1. Al₂NP (P3m1, #156), carbon substitutional on nitrogen (C_{N}), substitution level 1/9: DFT-LDA lattice parameter a 3.409 Å, lattice constant c 5.827 Å, avg. dopant–NN distance (4 neighbors) 1.992 Å, ΔV_atom/V_atom -0.140 %
2. intermetallic RhAl₃ (Pm3̄m, #221), nickel substitutional on rhodium (Ni_{Rh}), substitution level 1/8: DFT (PBEsol) lattice parameter a 3.840 Å, avg. dopant–NN distance (12 neighbors) 2.696 Å, ΔV_atom/V_atom -0.250 %